DFT results

We ran r2SCAN-D4/SMD//B3LYP-D4 on aqueous-phase Si–O bond scission by H₃PO₄ in the Si model cluster SiH(SiH₃)₂-OH (3 extra explicit H2O, [etchant] = 1 M, associative alternative to the lowest pathway found) (remark: this method missed its lab check; rough, as a constrained structure stands in for a saddle) and found that its maximum Gibbs energy rise from the reactants or any minimum to a later transition state at 25 °C is 57.6 kJ/mol. When Al:ZrO₂ in the antipolar Pbca phase, 6.25 cation% Al, with compensating V_O on 1.56% of O sites (Zr₃₀Al₂O₆₃ SQS supercell, one configuration, matched to the polar phase's (001) plane at +2% biaxial strain, own lowest-energy orientation) is calculated with HSE06 on r2SCAN+rVV10 geometries (remark: not checked against measurements), the calculated bandgap (counting any defect levels) is 5.2 eV. We ran PBEsol on r2SCAN+rVV10 geometries on TiO₂ (anatase, 8 f.u.) with Ti partially replaced by 2 Ga and 2 Sb (space group P2, fully optimized lattice, most stable atomic arrangement found, axes referred to ideal anatase with a ≤ b) (remark: this method missed its lab check) and found that its clamped-ion permittivity ε∞,a is 5.12, its clamped-ion permittivity along the b axis is 5.12 and its cc component of the high-frequency dielectric tensor ε∞ is 5.16. When an In atom (bonded to 5 O and 1 H; to 6 O without the defect; 1.89 Å from the defect) at an O vacancy holding one H (charge +1; as H on metal; the missing O was bonded to 2 In, 1 Ga and 1 Zn; nearest metals In at 2.1 Å, Zn at 2.2 Å, Ga at 2.2 Å, In at 2.8 Å and Ga at 3.3 Å) in a-InGaZnO₄ (cooling rate 3 K/ps) is calculated with r²SCAN (remark: such values missed their lab check, which had only other elements; a learned potential made the glass; includes a lasting rearrangement of the glass), the QCC C_Q for In-115 is 116 MHz and the quadrupolar asymmetry parameter ηQ is 0.56. We ran r²SCAN on Bᵢ diffusion in TiAl₃ (titanium trialuminide) [I4/mmm] (remark: not checked against measurements) and found that its diffusion barrier in the (001) plane without zero-point correction is 1.43 eV and its (001) in-plane migration barrier with zero-point correction is 1.42 eV. We ran transition-state theory on ωB97M-V//r2SCAN+rVV10 on butyltrihydroxysilane adsorbed on methylated a-SiO₂ (SiOCH model) with 2.8 Si-CH₃ and 1.4 OH per nm² (at a gas pressure of 10 Pa, in a 1.45 nm² simulation cell) (remark: not checked against measurements; one patch of a glass that a learned potential made; the slab may have a lower form) and found that its log10(equilibrium coverage) of the molecularly adsorbed species at 250 °C, as a fraction of sites and with reactions neglected is -5.3. When the RuH₂(PF₃)₄_ads → RuH₂(PF₃)₃_ads + PF₃_ads step on the Ru/Si-terminated surface of CsCl-type RuSi(110) is calculated with harmonic transition-state theory on r2SCAN+rVV10//rev-vdW-DF2 (remark: the same calculation in rev-vdW-DF2 missed its lab check on barriers), the log10 of the rate constant of the forward reaction in s⁻¹ at 200 °C is 10.7, the log10 of the rate constant of the forward reaction in s⁻¹ at 300 °C is 11.1, the log10 of the rate constant of the forward reaction in s⁻¹ at 400 °C is 11.4, the log10 of the backward rate constant in site⁻¹ s⁻¹ at 300 °C and unit coverages is -8.5 and the log10 of the reactive uptake coefficient per gas-surface collision at T = 300 °C is 0.0. We ran r²SCAN on interstitial O in amorphous In-Ga-Zn oxide (In:Ga:Zn = 1:2:1) (mean over sites, Fermi level at the conduction band minimum, against ½O2) (remark: a learned potential made the glass; not checked against measurements, and a related check on crystals missed) and found that its defect formation energy, q = 0 is 0.79 eV and its defect formation energy, q = -2 is -1.14 eV. When fluorine substituting for nitrogen (F_N) in hexagonal gallium nitride (most stable geometry for each charge state) is calculated with HSE06 (remark: not checked against measurements), the formation energy change ΔE_form of the defect in charge state 0 for a -1.5% hydrostatic change in cell volume is 106 meV, the formation energy change ΔE_form of the defect in charge state 0 for a +1.5% hydrostatic change in cell volume is -110 meV, the formation enthalpy change of the defect in charge state 0 with -2% equibiaxial strain in the (001) plane is 14 meV, the formation enthalpy change of the defect in charge state 0 with +2% equibiaxial strain in the (001) plane is -162 meV, the change in defect formation energy at -1% strain under uniaxial stress along [100] for charge state 0, most favorable orientation is -72 meV and the change in defect formation energy at +1% strain under uniaxial stress along [100] for charge state 0, most favorable orientation is -75 meV. When the surface reaction CHCC(a) → CH(a) + C2(a) on Si-terminated CoSi₂(111) with O preadsorbed at 8.1 atoms nm⁻² (A = 1.12 nm²) is calculated with RPBE//rev-vdW-DF2 (remark: not checked against measurements; the surface itself rearranges; the layer rearranges into a lower form than its reference; an adsorbed state may be short-lived; the layer has a lower arrangement that the search missed; the search may have missed a lower arrangement of the layer; may include a further rebuilding of the surface), the ΔE of reaction with adsorbates at infinite separation is 1.19 eV. We ran transition-state theory on r2SCAN+rVV10 on the reaction Mo(CO)6 → Mo(CO)5* + CO* at a full inhibitor layer of 1-hexyne (bound by BuCCH → C6H9* + ½ H2; 5.4 per nm²) on bare W(110) (1.48 nm² cell, gas at 10 Pa) (remark: not checked against measurements; from a constrained structure, not a true saddle; the final products' energy is unknown; with estimated vibrations) and found that its log10(net TOF / s⁻¹) at 150 °C, without competing reactions is -51.3, its log10(net TOF / s⁻¹) at 250 °C, without competing reactions is -42.0 and its log10(net TOF / s⁻¹) at 350 °C, without competing reactions is -35.6. When gaseous GaH(OH)2 (name: hydridodihydroxogallium) is calculated with ωB97X-D3(BJ), the zero-point vibrational energy (ZPVE) is 0.934 eV, the harmonic frequency of the softest vibrational mode is 194 1/cm and the highest harmonic vibrational frequency is 3917 1/cm.